Computed values

HfCa4N4 (P-1) / r2SCAN meta-GGA / calculated bandgap 1.63 eV
GeSi4C5 (I-4) / HSE06 hybrid DFT / calculated bandgap 2.32 eV